When Ta5In (C2/m) is calculated with HSE06, the density of states within about 0.4 eV of the Fermi level is 0.591 states/eV per atom.